When substitutional nickel on the platinum site (site 3 of 3) in tetragonal AuPt5 (P4/mmm, no. 123) (5% Ni) is calculated with HSE06 hybrid DFT, the largest spin moment on one atom is 1.460 μB.

When neutral interstitial argon in trigonal Ag2Au7 (P-31m, no. 162) (27-atom cell, Au-rich) is calculated with N12 (remark: doubtful: it includes the strain energy of another functional's geometry), the formation energy is 8.49 eV.